With r2SCAN+SOC, we obtain for Sc_Y (site 1 of 3) in Y5Ag (#123) (on 1 of 20 sublattice sites) a substitution energy E_sub of 0.12 eV.
Calculations on La3Co3Sb (#176) with DFT-r2SCAN (remark: doubtful; without LO-TO splitting) yield a highest Γ-point phonon frequency of 275 cm⁻¹.
Calculations on the (110) surface of ScAuAg (P4/mmm) (5.0 Å film) with r2SCAN+SOC (remark: doubtful: it includes the strain energy of another functional's geometry) yield a specific surface energy of 1.18 J/m2.
Calculations on MgIr2Zn6 (#166) with r2SCAN+SOC (remark: doubtful: it includes the strain energy of another functional's geometry) yield an E_form of -0.20 eV per atom.